Computed values

1. amorphous oxide of In and Ga in the atomic ratio 2:1, O atom (bonded to 2 In and 2 Ga; 2.40 Å from the defect) at an O vacancy holding one H (charge -1; as H on metal; the missing O was bonded to 1 In and 2 Ga; nearest metals Ga at 1.8 Å, Ga at 2.0 Å, In at 2.4 Å, Ga at 2.8 Å and In at 3.1 Å): HSE06 on r²SCAN geometries (remark: such values missed their lab check; a learned potential made the glass; it may ionize in a larger cell; metals trap two of the electrons, and in HSE06 such forms are almost never as stable as charge +1) C_Q (e²qQ/h) of ¹⁷O 1.62 MHz